Computed values

1. Gd2Si2O7 (P21/c), neutral O vacancy (site 3 of 4), 44-atom cell: r²SCAN net μ_spin per cell 56 μB, highest spin moment of any atom 6.923 μB
2. Sc6AlSn (P4/mmm), neutral Al-on-Sc antisite (next to 8 Sc and 4 Sn), 32-atom cell: r²SCAN density of states within about 0.4 eV of the Fermi energy 1.304 states/eV per atom
3. Pd3Ag5 (Cmmm), neutral Pd-on-Ag antisite (site 3 of 3), 32-atom cell, Ag-rich: GGA-PBEsol formation energy 0.1 eV
4. Zn2Pd9Pt (P4/mmm), neutral missing Pd atom (v_Pd) (site 3 of 4), 48-atom cell, from the pure elements: HSE06 (remark: doubtful: it includes the strain energy of another functional's geometry) formation energy 1.1 eV
5. PtTe (R-3m), S atom occupying a Te lattice site (S_Te), 1 in 14: r²SCAN+D3(BJ) unit cell dimension a 3.935 Å, unit cell dimension c 20.09 Å, avg. dopant–NN distance (3 neighbors) 2.354 Å, relative variation of the volume per atom -1.539 %
6. PtPd3S8 (C2/m): r²SCAN density ρ 6.005 g/cm^3, nearest-neighbor distance averaged over all atoms 2.163 Å, unit cell dimension a 9.641 Å, b-axis lattice constant 7.745 Å, unit cell dimension c 7.463 Å, β angle of the conventional unit cell 130.1 degrees
7. Sn4Hg2SeS2Te3 (Pm): mBJ (remark: doubtful) reciprocal of the direction-averaged inverse hole effective mass 0.430 m0
8. AuSc5Mg4 (P4/mmm): HSEsol density of states within about 0.4 eV of the Fermi energy 0.678 states/eV per atom